Formula, Space group, Case, Method, Theoretical electronic band gap [eV]
trigonal PbCd2SeTe2, P3m1, -, DFT (PBEsol), 0.73
rhombohedral Pt3Te2, R32, "(11-20) biaxial strain, ε = +1.5%", hybrid DFT (HSE06), 0.00